Formula, Theory, Remark, "E_f (vs. Ti(s), CH4(g), HCl(g), H2(g)) [eV]"
surface-bound Ti(CH3)Cl2 on aluminum-terminated Al3Ti(110), rev-vdW-DF2, this method missed its lab check, -3.36